Simulation summary

With LDA, we obtain for MnS (P4/nmm) (under 2 GPa pressure) (remark: doubtful: it includes the strain energy of another functional's geometry) an enthalpy difference with respect to the NiAs-type structure of 69.10 meV atom⁻¹.

Calculations on cubic MoC (under 10 GPa pressure) with PET-MAD-S 1.6 (machine-learned potential) yield an enthalpy difference with respect to the NiAs-type structure of 84.65 meV atom⁻¹.